DFT results

[HSE06 on r²SCAN geometries] amorphous InGaZnO4 cooled from the melt at 3 K/ps, In atom (bonded to 5 O; 3.38 Å from the defect) at an O vacancy holding one H (charge -1; as H on metal; the missing O was bonded to 2 In and 1 Zn; nearest metals In at 1.8 Å, In at 1.8 Å, Zn at 2.0 Å, Ga at 3.0 Å and Ga at 3.4 Å) (remark: such values missed their lab check, which had only other elements; a learned potential made the glass; metals trap two of the electrons, and in HSE06 such forms are almost never as stable as charge +1): C_Q(¹¹⁵In) = -421 MHz